Calculated properties

Formula, System, Theory, Remark, Result
gaseous Mg(NEt2)(OH), name: (diethylamido)(hydroxo)magnesium, ωB97M-V//ωB97X-D3(BJ), -, N(2p) character of the hole left by vertical ionisation 76 %; H(1s) character of the hole left by vertical ionisation 19 %; RMS radius of the orbital vacated by vertical ionization 1.5 Å
gaseous AlH2(hmds), name: (bis(trimethylsilyl)amido)dihydridoaluminium, ωB97M-V//ωB97X-D3(BJ), -, N(2p) character of the hole left by vertical ionisation 59 %; C(2p) character of the hole left by vertical ionisation 24 %; H(1s) character of the hole left by vertical ionisation 8 %; RMS radius of the orbital vacated by vertical ionization 2.1 Å
gaseous GeMe3(NEt2), name: (diethylamino)trimethylgermane, ωB97M-V//ωB97X-D3(BJ), -, N(2p) character of the hole left by vertical ionisation 70 %; C(2p) character of the hole left by vertical ionisation 16 %; H(1s) character of the hole left by vertical ionisation 8 %; RMS radius of the orbital vacated by vertical ionization 1.7 Å
gaseous Cu(nacnac)(NH3), "name: ammine(N,N'-dimethyl-2,4-pentanediiminato)copper", ωB97M-V//ωB97X-D3(BJ), -, N(2p) character of the hole left by vertical ionisation 46 %; C(2p) character of the hole left by vertical ionisation 42 %; H(1s) character of the hole left by vertical ionisation 5 %; Cu(3d) character of the hole left by vertical ionisation 4 %; RMS radius of the orbital vacated by vertical ionization 2.0 Å
gaseous InMe2(NH2), name: amidodimethylindium, ωB97M-V//ωB97X-D3(BJ), -, N(2p) character of the hole left by vertical ionisation 92 %; In(5p) character of the hole left by vertical ionisation 6 %; RMS radius of the orbital vacated by vertical ionization 1.2 Å
gaseous NtBu, name: tert-butylnitrene, ωB97M-V//ωB97X-D3(BJ), -, N(2p) character of the hole left by vertical ionisation 72 %; C(2p) character of the hole left by vertical ionisation 22 %; RMS radius of the orbital vacated by vertical ionization 1.4 Å
gaseous SiCl3(NMe2), name: trichloro(dimethylamino)silane, ωB97M-V//ωB97X-D3(BJ), -, N(2p) character of the hole left by vertical ionisation 67 %; H(1s) character of the hole left by vertical ionisation 17 %; Cl(3p) character of the hole left by vertical ionisation 8 %; C(2p) character of the hole left by vertical ionisation 4 %; RMS radius of the orbital vacated by vertical ionization 1.6 Å
gaseous RuF(NH2), name: amidofluororuthenium, ωB97M-V//ωB97X-D3(BJ), spin-contaminated, N(2p) character of the hole left by vertical ionisation 78 %; Ru(4d) character of the hole left by vertical ionisation 18 %; RMS radius of the orbital vacated by vertical ionization 1.4 Å
gaseous Ge(NHMe)4, name: tetrakis(methylamino)germane, ωB97M-V//ωB97X-D3(BJ), -, N(2p) character of the hole left by vertical ionisation 85 %; H(1s) character of the hole left by vertical ionisation 11 %; RMS radius of the orbital vacated by vertical ionization 2.1 Å
gaseous Ta(NtBu)(NMe2)3, name: (tert-butylimido)tris(dimethylamido)tantalum, ωB97M-V//ωB97X-D3(BJ), -, N(2p) character of the hole left by vertical ionisation 78 %; H(1s) character of the hole left by vertical ionisation 17 %; RMS radius of the orbital vacated by vertical ionization 2.5 Å
gaseous AlMe2(Me-amd), "name: (N,N'-dimethylacetamidinato)dimethylaluminium", ωB97M-V//ωB97X-D3(BJ), -, N(2p) character of the hole left by vertical ionisation 86 %; H(1s) character of the hole left by vertical ionisation 11 %; RMS radius of the orbital vacated by vertical ionization 1.8 Å
gaseous Ge(NH2)4, name: tetraaminogermane, ωB97M-V//ωB97X-D3(BJ), -, N(2p) character of the hole left by vertical ionisation 98 %; RMS radius of the orbital vacated by vertical ionization 2.1 Å